HSE06 run on AgNiScF₆ (silver nickel scandium fluoride) (#163) finished: computed direct band gap = 4.99 eV
r2SCAN run on GdPd2Al3 (P6/mmm) finished: principal EFG component Vzz at the Gd site = 12.5 ×10²¹ V/m², EFG asymmetry parameter η at the Gd site = 0.01, unsigned quadrupole coupling constant (QCC) of Gd = 383 MHz, position of the highest-frequency peak in the gadolinium NQR spectrum = 192 MHz, principal EFG component Vzz at the Pd site = -1.28 ×10²¹ V/m², EFG asymmetry parameter η at the Pd site = 0.11
r2SCAN run on Ba₂SrGe₂ (barium strontium germanide) (#15) finished: volume-specific absorption cross-section σ_abs/V of a small sphere in H₂O (400–700 nm) = 14 μm²/μm³, volume-specific absorption cross-section σ_abs/V of a small sphere in H₂O (700–1350 nm) = 4.3 μm²/μm³
r2SCAN run on MgGa2Sn2 (P4/mbm) finished: interband ε2 at 0.5 eV = 187, interband ε2 at 0.75 eV = 120, interband ε2 at 1 eV = 73, interband ε2 at 1.25 eV = 51, interband ε2 at 1.5 eV = 46, interband ε2 at 2 eV = 28
r2SCAN run on Ru₂Ca₂Ge₂C (#12) finished: n(C 2p) per atom summed over filled states = 3.2, centre of gravity of the occupied C 2p states with respect to the Fermi energy = -4.24 eV
r2SCAN run on TaNb14Al (P4/mmm) finished: n(Ta 5d) per atom summed over filled states = 3.9, centre of gravity of the occupied Ta 5d states with respect to the Fermi energy = -1.75 eV, n(Nb 4d) per atom summed over filled states = 4.2, centre of gravity of the occupied Nb 4d states with respect to the Fermi energy = -1.73 eV, n(Al 3p) per atom summed over filled states = 2.3, centre of gravity of the occupied Al 3p states with respect to the Fermi energy = -2.55 eV
r2SCAN run on SnCo₂Y₂GeC (#8) finished: electronic density of states at the Fermi level N(EF) = 0.46 per eV per atom
r²SCAN+rVV10 shifted to the HSE06 gap run on KAg2LaCl6 (R3) finished: lowest photon energy with direct absorption coefficient α_dir ≥ 1 μm⁻¹ = 4.36 eV, computed absorption onset relative to the band gap = 0.41 eV, lowest photon energy with direct absorption coefficient α_dir ≥ 10 μm⁻¹ = 5.18 eV, direct optical absorption coefficient α at λ = 589 nm = 0.00 per μm, limiting efficiency of a 0.5-micrometre-thick solar cell based on the direct absorption spectrum = 0.0 %
r2SCAN run on SrBiRuO₆ (strontium bismuth ruthenium oxide) (#163) finished: net magnetic moment μ = 0.00 μB per atom
r2SCAN run on Ta3CoAl2N (Fd-3m) finished: elastic constant C11 = 433 GPa, elastic constant C12 = 125 GPa, elastic constant C44 = 158 GPa
r2SCAN run on MgMoB₄ (magnesium molybdenum boride) (#191) finished: interband ε2 at 0.5 eV = 29, interband ε2 at 0.75 eV = 41, interband ε2 at 1 eV = 42, interband ε2 at 1.25 eV = 34, interband ε2 at 1.5 eV = 24, interband ε2 at 2 eV = 14
r2SCAN run on intermetallic ZrCoNiAl (#216) finished: Co atomic magnetic moment μ(Co) = 1.47 Bohr magnetons, Ni atomic magnetic moment μ(Ni) = 0.65 Bohr magnetons